{"compound": "Cr1 Ni1", "space_group": "Pmma", "method": "RPA@r²SCAN", "remark": "doubtful: it includes the strain energy of another functional's geometry", "ΔEf [eV/atom]": 0.06}